Computed values

HSE06+D3(BJ) predicts that gold monosulfide (AuS) in P63/mmc, hexagonal has an electronic DOS in a window of about ±0.2 eV centered on the Fermi energy of 0.495 states/eV per atom and an average electron speed at the Fermi level of 7.184 10⁵ m/s.
r²SCAN predicts that Ta5Mn4Rh intermetallic in P4/mmm, tetragonal (remark: doubtful: two programs disagree under PBEsol) has an electronic DOS in a window of about ±0.2 eV centered on the Fermi energy of 0.569 states/eV per atom.
HSE06 predicts that C3 Hf2 N1 Zr2 in R-3m, rhombohedral has an electronic DOS in a window of about ±0.2 eV centered on the Fermi energy of 0.119 states/eV per atom.
HSE06 gives WPt7 intermetallic in I4/mmm, tetragonal an electronic DOS in a window of about ±0.2 eV centered on the Fermi energy of 0.595 states/eV per atom.
WC gives MgTaIr2 intermetallic in P4/mmm, tetragonal an electronic DOS in a window of about ±0.2 eV centered on the Fermi energy of 0.693 states/eV per atom and an average electron speed at the Fermi level of 4.181 10⁵ m/s.
rSCAN gives V6Ga2C (vanadium gallium carbide) in P4/mmm, tetragonal an electronic DOS in a window of about ±0.2 eV centered on the Fermi energy of 0.668 states/eV per atom.
r²SCAN gives BiInSb2Te6 in Imm2 (+3.6% shear strain between [001] and [010]) an electronic DOS in a window of about ±0.2 eV centered on the Fermi energy of 0.438 states/eV per atom, a strain energy per atom of 0.207 meV/atom and a shear stress component of 0.085 GPa.
PBEsol gives ZrRuCoAl intermetallic in F-43m, cubic an electronic DOS in a window of about ±0.2 eV centered on the Fermi energy of 0.162 states/eV per atom, an average electron speed at the Fermi level of 3.432 10⁵ m/s, a G_Hill of 98.10 GPa, a Young's modulus (Voigt–Reuss–Hill average) of 252.1 GPa, a second-order elastic constant C11 of 333.4 GPa and a second-order elastic constant C12 of 126.2 GPa.
PBEsol predicts that Ga3BN2P2 in P3m1 (at 3 GPa) has an electronic DOS in a window of about ±0.2 eV centered on the Fermi energy of 0.136 states/eV per atom.
r²SCAN gives NbPt5Zn2 intermetallic in I4/mmm, tetragonal ((001) in-plane biaxial strain of -2%) an electronic DOS in a window of about ±0.2 eV centered on the Fermi energy of 0.358 states/eV per atom, a strain energy per atom of 10.26 meV/atom and a mean in-plane stress σ∥ (positive = tensile) of -5.885 GPa.
LDA gives Ca3 N2 Ni1 O1 in P4/mmm, tetragonal (remark: not the ground state) an electronic DOS in a window of about ±0.2 eV centered on the Fermi energy of 0.395 states/eV per atom, a spin polarization near EF of -16.48 % and a max. atomic spin moment ms of 0.774 Bohr magnetons.
PBEsol predicts that Ni3Au2CuSn2 intermetallic in Pm, monoclinic (under uniaxial strain of +1.2% in the [100] direction) has an electronic DOS in a window of about ±0.2 eV centered on the Fermi energy of 0.562 states/eV per atom, a strain energy per atom of 0.591 meV/atom and a uniaxial stress (tension positive) of 1.048 GPa.
WC predicts that C2 Ge3 Pb5 in R3m, rhombohedral has an electronic DOS in a window of about ±0.2 eV centered on the Fermi energy of 0.229 states/eV per atom.
LDA gives vanadium ditelluride (VTe2) in P63mc, hexagonal ((0001) in-plane biaxial strain of +2.25%) an electronic DOS in a window of about ±0.2 eV centered on the Fermi energy of 0.831 states/eV per atom, a spin polarization near EF of -2.30 % and a max. atomic spin moment ms of 0.538 Bohr magnetons.
MS-PBEl predicts that FeCu2Ga in P4/mmm (on the lattice of FeNi2Ga) has an electronic DOS in a window of about ±0.2 eV centered on the Fermi energy of 0.433 states/eV per atom, an average electron speed at the Fermi level of 4.444 10⁵ m/s, a spin polarization near EF of -27.00 % and a max. atomic spin moment ms of 1.894 Bohr magnetons.
r²SCAN+SOC predicts that Ge1 Hf3 Si2 Ta3 in P-62m, hexagonal has an electronic DOS in a window of about ±0.2 eV centered on the Fermi energy of 0.729 states/eV per atom.
PBEsol gives LaFeCuAl5 in Imm2 (+6.75% shear strain between [001] and [010]) an electronic DOS in a window of about ±0.2 eV centered on the Fermi energy of 0.507 states/eV per atom, a strain energy per atom of 12.43 meV/atom and a shear stress component of 3.429 GPa.
PBEsol gives Y2Ti2Rh3 in R-3m an electronic DOS in a window of about ±0.2 eV centered on the Fermi energy of 0.675 states/eV per atom.
N12 gives Co3CuInBi intermetallic in P3m1, trigonal an electronic DOS in a window of about ±0.2 eV centered on the Fermi energy of 0.777 states/eV per atom, a spin polarization near EF of 15.29 % and a max. atomic spin moment ms of 0.482 Bohr magnetons.
r²SCAN gives CoAgAl5 intermetallic in R3m, rhombohedral (remark: doubtful: two programs disagree under PBEsol) an electronic DOS in a window of about ±0.2 eV centered on the Fermi energy of 0.378 states/eV per atom and a max. atomic spin moment ms of 1.060 Bohr magnetons.
HSE06 gives delta1-molybdenum mononitride an electronic DOS in a window of about ±0.2 eV centered on the Fermi energy of 0.426 states/eV per atom and an average electron speed at the Fermi level of 8.081 10⁵ m/s.
PBEsol predicts that Ta5VPt2 intermetallic in P-4m2, tetragonal has an electronic DOS in a window of about ±0.2 eV centered on the Fermi energy of 1.204 states/eV per atom, a spin polarization near EF of 11.20 % and a max. atomic spin moment ms of 0.495 Bohr magnetons.
LDA gives GaAl2C in R-3m an electronic DOS in a window of about ±0.2 eV centered on the Fermi energy of 0.123 states/eV per atom.
HSE03 predicts that FeCoPd6 intermetallic in P4/mmm, tetragonal ((001) biaxial strain, ε∥ = -2.25%, ε⊥ = 0) has an electronic DOS in a window of about ±0.2 eV centered on the Fermi energy of 0.470 states/eV per atom, a spin polarization near EF of -54.70 % and a max. atomic spin moment ms of 3.759 Bohr magnetons.